Simulation summary

Formula & System & Functional & Remark & Result \\
\hline
low-density amorphous InGaZnO$_4$ (4.75 g/cm³) & O atom (bonded to 1 In, 1 Ga and 1 Zn; 3.17 Å from the defect) at an O vacancy (charge +2; the missing O was bonded to 1 In and 2 Ga; nearest metals In at 2.5 Å, Ga at 2.6 Å, Ga at 2.8 Å, Zn at 3.3 Å and Zn at 3.3 Å) & HSE06 on r2SCAN geometries & such values missed their lab check; a learned potential made the glass & C_Q (e²qQ/h) of ¹⁷O 5.90 MHz \\
gallium(III) nitride & N-on-Ga antisite (N$_{\mathrm{Ga}}$), total spin moment of 1 μB in the +3 charge state and 0 μB in the +2 charge state & DFT (r2SCAN) & one charge would lose its carrier to a band; such barriers missed their lab check, and real ones can be far lower & E$_b$,p (classical, CC diagram, q = +2 before capture) 0.25 eV \\
gaseous CH2FCH2F⁺ & doublet, cation of: 1,2-difluoroethane & ωB97X-D3(BJ) & - & carbon–fluorine bond length 1.292 Å; carbon–hydrogen bond length 1.093 Å; separation between the carbon atoms 1.914 Å \\
N on O's site in amorphous In-Ga-Zn oxide (In:Ga:Zn = 2:1:1) & at an O site originally bonded to Zn at 1.99 Å, Zn at 2.02 Å, In at 2.15 Å, In at 2.17 Å & DD-PBE0 & a learned potential made the glass; not checked against measurements, and a related check on crystals missed; one site in one model & O vacancy filling energy relative to ½N$_2$ (q = 0 empty, q = -1 filled, E$_F$ at the CBM, negative if exothermic) -0.33 eV; O vacancy filling energy relative to ½N$_2$ (q = +2 empty, q = -1 filled, E$_F$ at the CBM, negative if exothermic) -1.66 eV \\
gallium(III) arsenide & vacancy on the Ga sublattice (V$_{\mathrm{Ga}}$), total spin moment of 1 μB in the -2 charge state and 0 μB in the -3 charge state & DFT (r2SCAN) & from an extrapolated curve; such values missed their lab check & structural relaxation energy of the q = -2 state from the atomic positions of the q = -3 state 0.09 eV; dimensionless Huang–Rhys coupling constant S for the defect relaxing in charge state -2 from its charge -3 geometry 7.3 \\
pristine MgO(100) & C atom (bonded to H and 2 C) of intact adsorbed acetylacetone (enol), adsorbed at an areal density of 0.71/nm² & HSE06 ΔSCF on r2SCAN+rVV10 geometries & not checked against measurements; at best metastable, as a reacted form is lower; less sure, as electrons probably drifted into a level that the hole pulls down & chemical shift ΔE$_b$ of the C 1s photoelectron line, taking C attached to H and 2 other C in gaseous acetylacetone as zero -0.12 eV \\
pristine Co(0001) & ordered monolayer of the alcohol C8H18O (R-OH → RO* + ½ H2, R = octyl), molecular coverage 5.44 nm⁻², 2 per periodic cell & optB88-vdW on rev-vdW-DF2 geometries & not checked against measurements; uncertain by about 0.2 μB & m$_{spin}$(coated FM slab) − m$_{spin}$(uncoated FM slab) -0.1 μB per molecule \\
SiF$_3$N(CH$_3$)$_2$ on Ni/Si-terminated NiSi(111) & - & detailed balance with unit sticking on r2SCAN+rVV10//rev-vdW-DF2 & the same calculation in rev-vdW-DF2 missed its lab check on binding energies & log10(k$_{des}$/s⁻¹) at 200 °C 9.5; log10(k$_{des}$/s⁻¹) at 300 °C 10.9; log10(k$_{des}$/s⁻¹) at 400 °C 11.9 \\
amorphous HfOF2 & reaction Hf* + 4 F* + 3 CH4(g) → Hf vacancy + HfF(CH3)3(g) + 3 HF(g) at a top Hf atom (originally bonded to 6 F), 1.39 nm² cell & ωB97M-V//r2SCAN+rVV10 & r2SCAN+rVV10 missed its lab check on which materials etch; one site of one small amorphous model & ΔE$_{rxn}$ per atom removed (overall reaction) 10.08 eV \\
amorphous InZnO_x (In/Zn = 2/1) & O atom (neighbours Zn at 1.97 Å (which has 4 O), In at 2.20 Å (5 O), In at 2.27 Å (7 O), In at 2.37 Å (6 O); 2.76 Å from the defect) at an O vacancy (charge +2; the missing O was bonded to 3 In; nearest metals In at 2.1 Å, In at 2.6 Å, In at 3.4 Å, In at 3.5 Å and In at 3.5 Å) & DFT (r2SCAN) & not checked against measurements; a learned potential made the glass; without the cell's charged background, about 0.2 eV higher per unit of positive charge; with the core hole its sign may differ & initial-state ΔBE(O 1s) vs. the O mean in the defect-free film 0.31 eV; initial-state O 1s core-level binding energy shift relative to the same atom in the defect-free structure 0.52 eV \\
bare TiN(100) & reaction [C4H9S]* + MoCp2H2 → H* + [C4H9S]MoH(C5H5)2 (MoCp2H2 = bis(cyclopentadienyl)dihydridomolybdenum) at a full inhibitor layer of butanethiol (bound by BuSH → C4H9S* + ½ H2; 5.6 per nm²), less one molecule per cell,, 1.78 nm² cell, gas at 10 Pa & transition-state theory on rev-vdW-DF2//r2SCAN+rVV10 & not checked against measurements; a higher saddle may lie on the way; from a constrained structure, not a true saddle; other bonds change too; the reference layer relaxed to a lower form; with estimated vibrations & log10 of the net turnover frequency in s⁻¹ at 150 °C, neglecting competing reactions -29.4; log10 of the net turnover frequency in s⁻¹ at 250 °C, neglecting competing reactions -23.9; log10 of the net turnover frequency in s⁻¹ at 350 °C, neglecting competing reactions -20.2 \\
H$_2$O_ads + O_ads → 2 OH_ads on the (110) surface of molybdenum & - & harmonic transition-state theory on rev-vdW-DF2 & this method missed its lab check on barriers & log10(k$_{rev}$/s⁻¹) at 300 °C, per site at unit coverages 8.9 \\
a free-standing (101) film of 5 cation layers cut from tetragonal (P42/nmc) HfO2 & indexed on a 3.6 × 3.6 × 5.2 Å cell, with 3 H2O taken up on each face per 45 Å² cell & r2SCAN+rVV10 & not checked against measurements; it may have no barrier to the lower form; only metastable & layer-resolved ECoN averaged over both slab faces, cation layer 1 from the surface 6.0; layer-resolved ECoN averaged over both slab faces, cation layer 2 from the surface 6.3; layer-resolved ECoN averaged over both slab faces, cation layer 3 from the surface 6.4 \\
slab model of the orthorhombic Pca21 Hf$_{0.5}$Zr$_{0.5}$O$_2$ (001) surface (free-standing, 4 cation layers) & polar c axis, alternating Hf and Zr planes, 2 H$_2$O adsorbed on each surface per 26 Å² cell, surfaces labeled by the as-cut polarization & PBEsol on r2SCAN+rVV10 geometries & not checked against measurements; the film left that phase as it relaxed, and what it became depends on the search; sensitive to the arrangement of H & E$_{vac}$(P+ face) − E$_{vac}$(P− face) 0.01 eV \\
hcp Ru(0001) with one adsorbed C atom per cell & 101 Å² surface cell & PBEsol + Boltzmann transport & the same calculation in r2SCAN missed its lab check & diffuse scattering fraction 1 - p (0 for specular scattering) 0.413; surface-scattering contribution to the resistivity–thickness product per surface, thick-film limit 2.97 μΩ cm nm; diffuse scattering cross-section per defect, σ$_{diff}$ 38.4 Å²; Δ(ρt) relative to the clean surface, per defect per nm² 2.76 μΩ cm nm \\
aqueous reaction H2O + H16GeSi9 (SMILES [SiH2]1[SiH]2[SiH2][SiH]3[SiH2][SiH]1[SiH2][GeH]([SiH2]2)[SiH2]3) → H18GeOSi9 (SMILES [OH][GeH]1[SiH2][SiH]2[SiH2][SiH]([SiH3])[SiH2][SiH]([SiH2]2)[SiH2]1) & 1 M undissociated species in pure water, implicit solvent only & PBE0-D3(BJ)/SMD//B3LYP-D4 & checked against only a few measurements & Gibbs free energy change for the reaction at 25 °C 53.4 kJ/mol \\
the gas-phase ligand exchange SiH2Cl2 + AlH3 → SiH3Cl + AlH2Cl & - & transition-state theory with Eckart tunneling on PW6B95-D3(BJ)//ωB97X-D3(BJ) & not checked against measurements; overstated, as the saddle lies below the reactants & log10 k$_{HPL}$ at 100 °C (k in cm³/molecule/s) -12.6; log10 k$_{HPL}$ at 200 °C (k in cm³/molecule/s) -12.7; log10 k$_{HPL}$ at 300 °C (k in cm³/molecule/s) -12.8; log10 k$_{HPL}$ at 400 °C (k in cm³/molecule/s) -12.8 \\
rutile TiO$_2$ supercell (8 formula units) with 1 Sn substituting for Ti & monodomain P1 phase at 0 K, epitaxially strained in the (101) plane to match RuO$_2$, ideal rutile parent axes, fixed-strain conditions & DFT-PBEsol & the same calculation in r2SCAN+rVV10 missed its lab check; functionals disagree on whether it's polar; for one orientation of the dopants; seems to include a switch that may be irreversible; the cell is polar, so this may be a frozen ferroelectric's response; undoped rutile TiO2 comes out much too soft & secant permittivity along the film normal between ±1 MV/cm 252; electric-field-induced polarisation at 1 MV/cm along the stiffer of the two film-normal directions 14.06 μC cm⁻²; energy stored per unit volume at a through-thickness field of 1 MV/cm of the stiffer polarity 5.99 J/cm³ \\
gaseous SO⁺ & doublet, cation of: sulfur monoxide & ωB97X-D3(BJ) & - & charge on the S atom from Hirshfeld population analysis (HPA) 0.91 e; charge on the O atom from Hirshfeld population analysis (HPA) 0.09 e; Hirshfeld spin on S 0.67; Hirshfeld spin on O 0.33 \\
P21/c HfO$_2$ with 12.5% of the cations replaced by Bi, charge-balanced by O vacancies at 3.12% site concentration & zero external stress, random alloy modelled by one Hf$_{28}$Bi$_4$O$_{62}$ SQS & DFT-PBEsol & not checked against measurements & computed energy gap (counting any defect levels) 2.5 eV \\
the aqueous equilibrium [BF3(OH)]⁻ ⇌ [BOF3]²⁻ + H⁺ & - & PBE0-D3(BJ)/SMD//B3LYP-D4 with 12 explicit outer waters & the same calculation in ωB97M-V/SMD missed its lab check; the method's mean absolute error on like measurements is 2.2 log units & pK_a at 25 °C 14.4 \\
silicon vacancy close to the Si(110)/SiO$_2$ interface & 4.7 Å on the Si side of interface 1, site bonded to 4 Si atoms & DFT (r2SCAN) & one site in one model; shallow levels aren't counted & stable charge state q for E$_F$ = E$_V$ (Si) 0.00 e; stable charge q with the Fermi energy at the bottom of the Si conduction band -1 e \\
otherwise H-covered Si(001)-2×1 & reaction SnCl4(g) → SnCl3* + Cl* (dissociative adsorption; SnCl3 goes to the Ge atom and Cl to the Si atom) at neighbouring atoms of two dimers in one row (bare Si and bare Ge), 2.36 nm² cell & r2SCAN+rVV10 & not checked against measurements & reactant adsorption energy (negative if bound) -0.38 eV; energy of the product relative to the separated reactants -3.27 eV \\
bare C54-TiSi2(001) & tetrakis(dimethylamido)hafnium adsorbed on a full inhibitor layer of 3-hexyne (bound by hexyne → C6H9* + H*; 2.6 per nm²), less one molecule per cell,, 1.57 nm² cell, gas at 10 Pa & transition-state theory on r2SCAN+rVV10 & not checked against measurements; the slab has a lower form; with estimated vibrations & log10 θ$_{mol}$,eq (fractional, non-reactive) at 250 °C -2.1 \\